InAl2As2P (Pm, no. 6) was studied in GGA-PBEsol (remark: doubtful), where its m_e* equals 0.16 m_e.